Simulation summary

- unsupported (111) nanosheet comprising 6 cationic layers of orthorhombic Pca21-ZrO2, P along c, +P face capped with 1 OH⁻ and −P face with 1 H⁺, 2 Y substituting Zr plus 1 O vacancy per 46 Å² cell, dopants in the top cation layer of the +P face: r2SCAN+rVV10 (remark: not checked against measurements; includes a lasting rearrangement of the host) average ECN of Y 6.05, mean yttrium bond length ⟨d⟩ 2.302 Å, mean net atomic charge of Y from Bader analysis 2.26 e, shortest interatomic distance d(Y–Y) 3.52 Å, nearest oxygen vacancy–yttrium distance 3.48 Å, mean change of the bond vectors well away from the dopants 0.00 Å